DFT results

- WMoSTe3 [C2/m], 2D slab, 1 ML: rVV10 calculated energy gap 1.13 eV
- Ba2BiSbO4Cl2 [Amm2]: WC calculated energy gap 2.95 eV